Computed values

When CaO<sub>4</sub>Y<sub>2</sub> [Fd-3m, No. 227] is calculated with r2SCAN, of the electrons alone, at long wavelengths, the birefringence δ is 0.000 and the RI is 1.864.
When a (111)-oriented surface of MgSnZn [F-43m, No. 216] is calculated with r²SCAN, the specific surface energy is 0.86 J m-2.
We ran HSE on scheelite-type GeO<sub>4</sub>Zr and found that its calculated E<sub>g</sub> is 5.81 eV.
We ran an optimally tuned hybrid (PBE-based, with a spin-orbit correction) on perovskite O<sub>3</sub>RhSc and found that its calculated E<sub>g</sub>^dir − E<sub>g</sub> (optimally tuned hybrid) is 0.03 eV.
We ran HSE06, as a correction to r2SCAN+rVV10 on a (110)-oriented surface of Ge<sub>2</sub>N<sub>3</sub>Na [Cmc2<sub>1</sub>, No. 36] and found that its ionization potential from the HSE06 hybrid functional is 5.61 eV and its E<sub>vac</sub> − E<sub>CBM</sub> (HSE06, most stable face) is 1.54 eV.
When K<sub>2</sub>O<sub>4</sub>Te [P2<sub>1</sub>/c, No. 14] is calculated with r²SCAN, the depth of the electron polaron state below the conduction band minimum is 3.10 eV, the energy gain on self-trapping of an excess electron is 1.01 eV and the E<sub>CBM</sub> − E<sub>level</sub> for an electron self-trapped on tellurium is 0.00 eV.
We ran r²SCAN on a (10-14)-oriented surface of HfN<sub>2</sub>Ti [R-3m, No. 166] and found that its work function φ is 2.35 eV.
We ran optB86b-vdW on CLa<sub>2</sub> [R-3m, No. 166] and found that its density is 5.97 g cm⁻³, its decomposition energy (negative if stable) is -9 meV per atom and its electronic density of states at the Fermi level N(E<sub>F</sub>) is 0.65 per eV per atom.
We ran r²SCAN on the (130) surface of Zr4CoN2 [Cmcm] (remark: on (130), next to Co and Zr) and found that its r2SCAN activation energy for dissociation of adsorbed H<sub>2</sub> is 0.25 eV, its DFT-r2SCAN energy of side-by-side H<sub>2</sub> dissociation products is -2.05 eV and its transition-state (TS) energy for H<sub>2</sub> splitting at the r2SCAN level is -0.03 eV.
We ran r²SCAN on Au<sub>5</sub>Cu<sub>7</sub> [P4/mmm, No. 123] and found that its mean atomic volume is 14.1 Å³/atom.
When Ba on K's site in K4SeCl2 [I41/amd] is calculated with the study of a defect in HSE06 (on r2SCAN+rVV10's structures), the HSE06-calculated depth ΔE of the deepest defect level from the closer of E<sub>c</sub> and E<sub>v</sub> is 0.14 eV and the dopant donor level below the CBM (HSE06) is 0.14 eV.
We ran the study of a defect (r2SCAN, against HSE06's band edges, with one trapped carrier's self-interaction removed) on a substitutional Cd impurity at the Ga site in GaO<sub>4</sub>Ta [Pnc2, No. 30] and found that its E<sub>f</sub>(defect) at E<sub>F</sub> = (E<sub>V</sub> + E<sub>C</sub>)/2 for the most favorable chemical potentials is 1.05 eV.